Computed values

crystal & symmetry & case & theory & result \\
\hline
YPd2Si2 & I4/mmm & (100) surface, 6.1 Å film & HSE06 & DOS near E_F (about ±0.2 eV) 0.482 states/eV per atom \\
Mg7CuO8 & P4/mmm & neutral Mg vacancy (site 3 of 4), 32-atom cell & r2SCAN & average outward relaxation of the first-neighbor shell around the defect 0.114 angstrom; maximum host-atom displacement 0.236 angstrom \\
Y8GeAs3Te3 & R-3m, no. 166 & neutral interstitial nitrogen (N_i), calculated in a cell of 30 atoms & PBEsol & DOS near E_F (about ±0.4 eV) 0.355 states/eV per atom \\
BaMnP2O7 & P-1, no. 2 & - & PBEsol & mean atomic volume 13.3 Å³/atom \\
SrS3 & Aea2 & (010) surface, 12.1 Å film & HSE06 & ionization energy 5.48 eV \\
Y3Pt8Cu & Cm, no. 8 & neutral vacancy on the platinum sublattice (VPt) (site 3 of 4), calculated in a cell of 36 atoms & r2SCAN & DOS near E_F (about ±0.4 eV) 0.512 states/eV per atom \\
VS & P-6m2 & (11-20) surface, 10.9 Å film & MACE-MPA-0 (machine-learned potential) & surface formation energy 0.93 J/m2 \\
Na2Li2SnO4 & P-1 & - & HSE12 & computed bandgap energy 4.33 eV \\
Cs2GeF2Cl4 & I4/mmm & (100) surface, 14.0 Å film & SevenNet-l3i5 (machine-learned potential) & surface formation energy 0.06 J/m2 \\
InSb2Te4 & R-3m, no. 166 & atomically thin sheet, 1-layer-thick film & rev-vdW-DF2 & E_vac − E_F 4.85 eV \\
Mg3Sc4Al & P4/mmm, no. 123 & (110) slab, 7.4 Å thick layer & r2SCAN & surface formation energy 1.24 J/m2 \\
Ti4Ag3AuZn8 & I4/mmm, no. 139 & - & MACE-MPA-0 (machine-learned potential) & mean atomic volume 16.2 Å³/atom \\
Hg2MgBe2Se3Te2 & Cm, no. 8 & - & rSCAN & direction-averaged hole mass m_h (harmonic mean) 0.462 mₑ; median optical excitation energy 4.794 eV \\
Sr2MgPt2Sn3 & Cm, no. 8 & (010) slab, 6.6 Å thick layer & HSE06 & computed bandgap energy 0.00 eV \\
Ag4Mn3Te8 & R-3m, no. 166 & - & PBEsol+DMFT & max. long-lived d moment (PM state) 3.751 Bohr magnetons; maximum equal-time d-shell moment 3.884 Bohr magnetons \\
CrCoP & Pnma, no. 62 & - & PBEsol+DMFT & max. long-lived d moment (PM state) 1.275 Bohr magnetons; maximum equal-time d-shell moment 2.324 Bohr magnetons \\